First-principles data

r2SCAN+rVV10 run on Na₄PbO₄ [P1̄, no. 2], (101̄) facet finished: surface energy σ = 0.68 J m-2
r2SCAN run on Ti₂Nb₃C₅ [Immm, no. 71] finished: mass per unit volume = 6.66 g/cm³, energy relative to the most stable decomposition products = 1 meV/atom, cohesion energy = 7.47 eV atom⁻¹, electronic density of states at the Fermi level N(EF) = 0.32 per eV per atom
r2SCAN+rVV10 run on pyrochlore Gd₂Zr₂O₇, (100) facet (remark: a learned potential puts a cut that couldn't be used 0.79 J/m² lower) finished: depth of the conduction band minimum below the vacuum level in semilocal DFT = -0.73 eV, semilocal ionisation potential IP = E_vac − EV = 2.74 eV
r2SCAN run on LaYMg₆ [R3̄m, no. 166], (011̄8) facet finished: r2SCAN molecular adsorption energy of H₂ = -0.25 eV